Task: estimate the PBEsol+DMFT result for Ag substituting for Al in MnAl (Pm-3m) (1 in 16).
Answer: maximum PM-phase persistent d-shell moment 2.737 μB and instantaneous d-shell moment (maximum over sites) 3.080 μB

Task: estimate the PBEsol+DMFT result for a film, in (100) orientation, of Ti2Pd2Ag (~15 Å thick, indexed on the ordered crystal's axes, outermost Pd replaced by Au).
Answer: maximum PM-phase persistent d-shell moment 0.763 μB, instantaneous d-shell moment (maximum over sites) 1.825 μB and ratio of the quasiparticle effective mass to the band mass 1.391

Q: What does PBEsol+DMFT give for the (001) surface of Ti3VO8 (Immm) (9.7 Å film)?
A: The maximum PM-phase persistent d-shell moment is 1.897 μB and the instantaneous d-shell moment (maximum over sites) is 2.154 μB.

Q: What does PBEsol+DMFT give for Ta_V in VFe4Au (F-43m) (1 of 4 replaced)?
A: The maximum PM-phase persistent d-shell moment is 1.236 μB and the instantaneous d-shell moment (maximum over sites) is 2.102 μB.